DFT results

| crystal | space group | system | theory | remark | result | expt. |
|---|---|---|---|---|---|---|
| orthorhombic Bi3NaO4I2 | Amm2, no. 38 | - | derived from HSE06, and from the study of self-trapping (r²SCAN, with the carrier's self-interaction removed), with any spin-orbit correction | - | computed band gap, with any spin-orbit shift, less the depth of the self-trapped hole's level 1.24 eV | - |
| trigonal MgBaO2 | P3_121, no. 152 | - | G0W0 with the Bethe-Salpeter equation (from r²SCAN) | - | energy of the lowest direct exciton by G0W0 and the Bethe-Salpeter equation 5.05 eV; computed binding energy of the exciton that the optical gap counts 0.51 eV | - |
| Zr4SiN2 | Cmcm | - | r²SCAN | - | shear modulus 102 GPa; Young's modulus 258 GPa | - |
| Sr6La2Al5Ta3O24 | R-3m | - | HSE | - | computed band gap with spin-orbit coupling 5.02 eV; density 6.71 g/cm³; energy above competing phases 10 meV/atom | - |
| Cu23MgO24 | P-1 | - | r²SCAN+U | - | largest atomic moment 0.65 μB; magnetisation 0.00 T; lead of parallel spins over the best other order -49 meV per magnetic atom | - |
| monoclinic Zn3TeSe2 | Cc, no. 9 | hydrogen interstitial | the study of a defect (r²SCAN+rVV10, against HSE06's band edges) | - | defect's formation energy in mid-gap, under the growth that favours it 2.18 eV | - |
| AgCd2GaS4 | I-42m | - | r²SCAN | - | energy of formation -0.72 eV per atom | - |
| tetragonal GaMnV6 | P4/mmm, no. 123 | - | r²SCAN | - | largest atomic moment 1.82 μB; magnetisation 0.15 T; size of the spin polarisation at Fermi level 40 %; lead of parallel spins over the best other order 9 meV per magnetic atom | - |
| (012)-oriented triclinic Lu7Y8CuO32 surface | P1, no. 1 | - | r²SCAN | may be polar | surface energy 1.00 J/m² | - |
| tetragonal Ru2Si3 | P-4c2, no. 116 | - | r²SCAN+rVV10 | - | net moment 0.00 μB per atom | - |
| (110)-oriented schafarzikite-type ZnSb2O4 surface | - | - | r²SCAN+rVV10 | - | surface energy 0.44 J/m² | - |
| rock-salt CaS | Fm-3m, no. 225 | - | r²SCAN+rVV10 | - | density 2.62 g/cm³; cohesive energy 5.13 eV/atom | density = 2.59 g/cm³ (oldhamite, cubic), cohesive energy = 925 kJ/mol (heats of formation) |
| (111)-oriented L12-ordered Au3Ag surface | - | - | r²SCAN | - | work function 4.93 eV | - |
| Co17Ni12 | I-43m | (100) surface | r²SCAN | - | surface energy 2.26 J/m² | - |
| U2Tc | Cmmm | (010) surface | RPBE | - | adsorption energy of whole N2 in RPBE -0.13 eV | - |
| trigonal Hf6N | P-31m, no. 162 | dilute limit of Ta doping | r²SCAN | - | heat of solution of Ta 0.50 eV; heat of solution of Ta at saturation 0.50 eV; change of volume by one atom of Ta -4.8 Å³ | - |
| Sr2LaSbO6 | P21/c | temperature: 1600 | PET-MAD corrected by r²SCAN, by classical dynamics at 300 K | - | linear thermal expansion at 300 K in dynamics under a potential corrected by DFT 10.0 10⁻⁶/K | - |
| monoclinic Nb8La3O24 | C2/m, no. 12 | - | r²SCAN+rVV10 | - | energy of formation -3.18 eV per atom | - |
| orthorhombic GaInO2 | Pbca, no. 61 | - | r²SCAN | - | density 6.03 g/cm³; energy above competing phases 183 meV/atom; cohesive energy 4.24 eV/atom | - |
| hexagonal PdThSi | P6_3mc, no. 186 | - | r²SCAN | - | density 9.54 g/cm³; energy above competing phases -36 meV/atom; cohesive energy 5.89 eV/atom; states at Fermi level 0.31 per eV per atom | - |
| orthorhombic ZnPrCsTe3 | Cmcm, no. 63 | - | HSE | 4f levels left out | computed band gap 2.09 eV | band gap = 2.12 eV (orthorhombic, approximate) |
| tetragonal ScAuRa2O4 | P4/mmm, no. 123 | - | HSE | - | computed band gap 3.18 eV | - |
| cubic TlGd3O | Pm-3m, no. 221 | - | r²SCAN | - | net moment 0.00 μB per atom | - |
| monoclinic FeZnSi2O6 | C2/c, no. 15 | - | r²SCAN+rVV10 | - | volume 11.0 Å³ per atom | - |
| monoclinic SnHfO4 | P2/c, no. 13 | - | r²SCAN+rVV10 | - | hole self-trapping energy 0.68 eV; depth of the self-trapped hole's level 1.90 eV | - |
| tetragonal CuLi3O3 | P4_2/mnm, no. 136 | - | r²SCAN+rVV10 | - | volume 9.4 Å³ per atom | - |
| (10-13)-oriented trigonal EuLa2O3 surface | P-3m1, no. 164 | - | r²SCAN+rVV10 | - | work function 2.74 eV | - |
| rhombohedral Sc15Mg8SbO32 | R-3m, no. 166 | - | r²SCAN0 | - | density 3.72 g/cm³; energy above competing phases 92 meV/atom | - |
| orthorhombic OsHf4Sr23O32 | Cmmm, no. 65 | - | r²SCAN | - | largest atomic moment 2.70 μB; magnetisation 0.05 T | - |
| defect chalcopyrite Al2HgSe4 | I-4, no. 82 | - | the study of doping limits (r²SCAN+rVV10, against HSE06's band edges) | - | n-type doping limit below the conduction-band bottom 0.20 eV; p-type doping limit above the valence-band top 0.75 eV; higher doping limit 0.75 eV | - |
| tetragonal InHf | P4/mmm, no. 123 | - | r²SCAN+rVV10 | - | energy of formation -0.28 eV per atom | - |
| V3Si2 | P4/mbm | - | GGA-PBEsol | - | density 5.42 g/cm³; energy above competing phases 87 meV/atom; states at Fermi level 0.98 per eV per atom | - |